Simulation summary

* Ba2In2Bi2P (C2/m): DFT (PBEsol) DOS near EF (about ±0.4 eV) 0.320 states/eV per atom
* rocksalt InSe, vanadium substitutional on In, dopant: V, 6.25%: BEEF-vdW DOS near EF (about ±0.4 eV) 0.447 states/eV per atom, spin polarisation near the Fermi level 1.37 %, net μ_spin per cell 2.638 Bohr magnetons, largest atomic spin magnetic moment 2.295 Bohr magnetons